First-principles data

CCSD(T)//ωB97X-D3(BJ) predicts that gas-phase DEA to La(tBu)Cl2 giving LaCl2 + tBu⁻ (remark: not checked against measurements) has a thermochemical threshold at 0 K of 2.61 eV.

HSE06 on r2SCAN geometries predicts that Sn interstitial in a-HfO2 (q = +3 e, Fermi level in mid-gap, arithmetic mean over the global-minimum sites of the cells) (remark: not checked against measurements; a learned potential made the glass; the glass settled further in some cells) has a solution energy referenced to the isolated Sn atom of -1.21 eV.

r²SCAN gives interstitial H in amorphous In-Hf-Zn oxide (In:Hf:Zn = 3:1:2) (charge -1, as a hydroxyl whose O is bonded to In at 2.16 Å, In at 2.30 Å, Hf at 2.32 Å, Zn at 2.43 Å, with the next O 1.51 Å from H) (remark: a learned potential made the glass; this method's wavenumbers just missed their lab check) a calculated harmonic O-H stretch frequency of 2645 cm⁻¹, a r(O–H) of 1.019 Å and a Bader atomic charge of H of 0.62 e.

RPBE on r2SCAN geometries gives Co substituting for Si (Co_{Si}) in TiSi (space group Pnma, No. 62) (remark: not checked against measurements) a solution energy of Co relative to bulk Co and bulk Si of 1.03 eV.